ScVB4 [P6/mmm] by HSE → density of states within about 0.2 eV of the Fermi level 0.168 states/eV per atom
InSb3STe5 [Cm, no. 8] by optB88-vdW (remark: doubtful: the gap is so narrow that the bands may be inverted) → mean electron effective mass 0.22 m_e
K2Ba2GaBO6 [Cm, no. 8] by PBEsol+D3(BJ) (remark: doubtful: it includes the strain energy of another functional's geometry) → formation energy -2.22 eV/atom
K3H3BrCl2I3 [P1, no. 1] by HSE → calculated band gap 5.02 eV
BeCd3S2Se2 [R3m, no. 160] by PET-OMAD-S (machine-learned potential) → shear modulus (Hill average) 18.73 GPa, Young's modulus (Hill average) 50.86 GPa, elastic constant C11 82.35 GPa, elastic constant C12 43.76 GPa, elastic constant C13 43.66 GPa, elastic constant C33 115.0 GPa
elpasolite Cs2AgBiCl6, -0.8% biaxial strain parallel to (001) by GGA-PBEsol → static dielectric constant 13.3
In3GaSe4 [R3m] by HSE06+D3(BJ) → elastic constant C13 15.21 GPa, elastic constant C33 44.47 GPa, elastic constant C44 13.21 GPa, Poisson's ratio (Hill average) 0.259
Sr5SSe4 [I4/mmm, no. 139], under 1 GPa by HSE (remark: without LO-TO splitting) → highest zone-center phonon frequency 238 cm-1
CoNi3 [I4/mmm, no. 139] by EAM (force field) (remark: without LO-TO splitting) → highest zone-center phonon frequency 319 cm-1
YSeO3F [P2_1/m, no. 11] by SCAN0 → calculated smallest direct gap 6.516 eV
Mo3N [P6_322, no. 182] by MACE-MPA-0 (machine-learned potential) (remark: without LO-TO splitting) → highest zone-center phonon frequency 458 cm-1
B3P2Sb [P-4m2, no. 115] by vdW-DF3-opt1 → volume 13.6 Å³/atom
AcSCl [F-43m], +0.5% biaxial strain in the (111) plane by HSE12 (remark: without LO-TO splitting) → highest zone-center phonon frequency 222 cm-1
Ti2Pt2Au2InAl [P-4m2, no. 115] by HSE → volume 16.5 Å³/atom
PdAl3 [P2_1/m, no. 11] by r²SCAN → density 5.067 g/cm³, mean distance to the nearest neighbour 2.635 Å, lattice constant a 5.332 Å, lattice constant b 2.940 Å, lattice constant c 8.109 Å, β of the conventional cell 105.0 °; vs lab value: PdAl3 (phase not stated): density = 4.583 g/cm³ (X-ray)
Y4Cu2LiAgC2 [I4/mmm, no. 139] by GGA-PBEsol → density of states within about 0.4 eV of the Fermi level 0.740 states/eV per atom, shear modulus (Hill average) 42.70 GPa, Young's modulus (Hill average) 110.9 GPa, highest zone-centre vibration of the computed cell 718.2 cm⁻¹, energy of mixing from Y2CuAgC and Y2CuLiC in the P4/mmm structure -5.251 meV/atom, Poisson's ratio (Hill average) 0.299